Calculated properties

formula & case & theory & remark & result \\
\hline
aqueous oxidation of the Si-H bond of Si-H on the dimer of a nine-atom cage cut from Si(100) and capped with H (a cluster model of silicon) by H2O2 & 3 further explicit waters, etchant at 1 mol/L, multistep oxidation & ωB97M-V/SMD//B3LYP-D4 & this method missed its lab check & Gibbs energy of the reactant complex relative to the separated reactants (25 °C) 24.5 kJ/mol; Gibbs energy of the first transition state relative to the separated reactants (Si-O forms and 2 H transfers, 25 °C) 111.1 kJ/mol; Gibbs energy of the intermediate relative to the separated reactants (adduct, 25 °C) 105.7 kJ/mol; Gibbs energy of the second transition state relative to the separated reactants (H-O forms, Si-H breaks and O-O breaks, 25 °C) 139.6 kJ/mol; Gibbs energy of the product complex relative to the separated reactants (25 °C) -382.9 kJ/mol \\
Si–C bond cleavage in the SiC or SiCO cluster model Si(OH)$_3$-CH$_2$SiH$_3$ by HF$_2$⁻ in aqueous solution & 4 further explicit waters, etchant at 1 mol/L, associative path & ωB97M-V/C-PCM//B3LYP-D4 & this method missed its lab check & Gibbs energy of the reactant complex relative to the separated reactants (25 °C) 2.5 kJ/mol; Gibbs energy of the first transition state relative to the separated reactants (Si-F forms, 25 °C) 55.7 kJ/mol; Gibbs energy of the intermediate relative to the separated reactants (adduct, 25 °C) 31.7 kJ/mol; Gibbs energy of the second transition state relative to the separated reactants (Si-C breaks and 3 H transfers, 25 °C) 137.7 kJ/mol; Gibbs energy of the product complex relative to the separated reactants (25 °C) -83.8 kJ/mol \\